First-principles data

Q: What does r2SCAN+D3(BJ)-ATM give for a neutral P-on-In antisite (site 1 of 5) in In5AlP5Sb [P3m1] (48-atom cell, from the pure elements)?
A: The formation energy is 2.56 eV.